## TlCdLi2 in No. 216
PET-OMAD-S (machine-learned potential) results
lowest optical phonon at the zone centre (negative if imaginary): 109.1 cm⁻¹

## Cr3Ta5 in No. 123
PET-OMat-S (machine-learned potential) results
lowest optical phonon at the zone centre (negative if imaginary): 38.68 cm⁻¹